With HSE06, we obtain for HfSb2 in P4/nmm (r2SCAN structure) a product ρλ of resistivity and mean free path (constant mean free path, along a) of 14.4 ×10⁻¹⁶ Ω m², a product ρλ of resistivity and mean free path (constant mean free path, along c) of 56.6 ×10⁻¹⁶ Ω m² and a product ρλ of resistivity and mean free path (constant mean free path, from the conductivity's mean over directions) of 19.2 ×10⁻¹⁶ Ω m².
With PBEsol, we obtain for Ge3Y5 in No. 193 (r2SCAN-optimized geometry) a product ρλ of resistivity and mean free path (constant mean free path, along a) of 48.8 ×10⁻¹⁶ Ω m², a product ρλ of resistivity and mean free path (constant mean free path, along c) of 32.4 ×10⁻¹⁶ Ω m² and a product ρλ of resistivity and mean free path (constant mean free path, from the conductivity's mean over directions) of 41.8 ×10⁻¹⁶ Ω m².
With PBEsol, we obtain for δ-Al3Pd2 (remark: not checked against measurements) a product ρλ of resistivity and mean free path (constant mean free path, along a) of 12.6 ×10⁻¹⁶ Ω m², a product ρλ of resistivity and mean free path (constant mean free path, along c) of 18.5 ×10⁻¹⁶ Ω m² and a product ρλ of resistivity and mean free path (constant mean free path, averaged over directions) of 14.1 ×10⁻¹⁶ Ω m².
With r2SCAN, we obtain for Ga5Zr3 in No. 63 (after r2SCAN structural relaxation, unit cell with b < a < c) a product ρλ of resistivity and mean free path (constant mean free path, along a) of 24.8 ×10⁻¹⁶ Ω m², a product ρλ of resistivity and mean free path (constant mean free path, along b) of 24.7 ×10⁻¹⁶ Ω m², a product ρλ of resistivity and mean free path (constant mean free path, along c) of 20.0 ×10⁻¹⁶ Ω m² and a product ρλ of resistivity and mean free path (constant mean free path, from the conductivity's mean over directions) of 22.9 ×10⁻¹⁶ Ω m².
Calculations on Hg2Sr in No. 74 (crystal structure from r²SCAN, cell edges a, b, c in order of increasing length) with PBEsol yield a product ρλ of resistivity and mean free path (constant mean free path, along a) of 16.6 ×10⁻¹⁶ Ω m², a product ρλ of resistivity and mean free path (constant mean free path, along b) of 16.8 ×10⁻¹⁶ Ω m², a product ρλ of resistivity and mean free path (constant mean free path, along c) of 18.2 ×10⁻¹⁶ Ω m² and a product ρλ of resistivity and mean free path (constant mean free path, from the conductivity's mean over directions) of 17.2 ×10⁻¹⁶ Ω m².
Calculations on Pt3Sb2 in Ibam (r2SCAN structure, axes c < a < b) with HSE06 yield a product ρλ of resistivity and mean free path (constant mean free path, along a) of 27.9 ×10⁻¹⁶ Ω m², a product ρλ of resistivity and mean free path (constant mean free path, along b) of 22.3 ×10⁻¹⁶ Ω m², a product ρλ of resistivity and mean free path (constant mean free path, along c) of 22.3 ×10⁻¹⁶ Ω m² and a product ρλ of resistivity and mean free path (constant mean free path, from the conductivity's mean over directions) of 23.9 ×10⁻¹⁶ Ω m².
With LAK, we obtain for TaPt3 in P21/m (r2SCAN structure, axes a < b < c) a product ρλ of resistivity and mean free path (constant mean free path, from the conductivity's mean over directions) of 29.1 ×10⁻¹⁶ Ω m².
With HSE06, we obtain for Ga2LuPd in No. 63 (structure optimized with r2SCAN, axes chosen so that b > c > a) a product ρλ of resistivity and mean free path (constant mean free path, along a) of 13.6 ×10⁻¹⁶ Ω m², a product ρλ of resistivity and mean free path (constant mean free path, along b) of 17.4 ×10⁻¹⁶ Ω m², a product ρλ of resistivity and mean free path (constant mean free path, along c) of 15.4 ×10⁻¹⁶ Ω m² and a product ρλ of resistivity and mean free path (constant mean free path, from the conductivity's mean over directions) of 15.3 ×10⁻¹⁶ Ω m².
Calculations on LaNiOP in No. 129 (r2SCAN-optimized geometry) with LAK yield a product ρλ of resistivity and mean free path (constant mean free path, along a) of 11.6 ×10⁻¹⁶ Ω m², a product ρλ of resistivity and mean free path (constant mean free path, along c) of 1800 ×10⁻¹⁶ Ω m² and a product ρλ of resistivity and mean free path (constant mean free path, from the conductivity's mean over directions) of 17.4 ×10⁻¹⁶ Ω m².
With r2SCAN, we obtain for GeLuRu in No. 62 (after r2SCAN structural relaxation, unit cell with b < a < c) a product ρλ of resistivity and mean free path (constant mean free path, along a) of 27.8 ×10⁻¹⁶ Ω m², a product ρλ of resistivity and mean free path (constant mean free path, along b) of 10.1 ×10⁻¹⁶ Ω m², a product ρλ of resistivity and mean free path (constant mean free path, along c) of 14.4 ×10⁻¹⁶ Ω m² and a product ρλ of resistivity and mean free path (constant mean free path, from the conductivity's mean over directions) of 14.7 ×10⁻¹⁶ Ω m².
With r²SCAN with spin–orbit coupling, we obtain for orthorhombic Ge5Y3 (structure optimized with r2SCAN, axes chosen so that b > c > a) a product ρλ of resistivity and mean free path (constant mean free path, along a) of 37.1 ×10⁻¹⁶ Ω m², a product ρλ of resistivity and mean free path (constant mean free path, along b) of 19.4 ×10⁻¹⁶ Ω m², a product ρλ of resistivity and mean free path (constant mean free path, along c) of 60.8 ×10⁻¹⁶ Ω m² and a product ρλ of resistivity and mean free path (constant mean free path, from the conductivity's mean over directions) of 31.6 ×10⁻¹⁶ Ω m².
Calculations on CuGaZr in No. 194 with HSE06 (remark: not checked against measurements; the lattice has imaginary phonons at 295 K in one or more functionals) yield a product ρλ of resistivity and mean free path (constant mean free path, along a) of 13.4 ×10⁻¹⁶ Ω m², a product ρλ of resistivity and mean free path (constant mean free path, along c) of 10.4 ×10⁻¹⁶ Ω m² and a product ρλ of resistivity and mean free path (constant mean free path, averaged over directions) of 12.2 ×10⁻¹⁶ Ω m².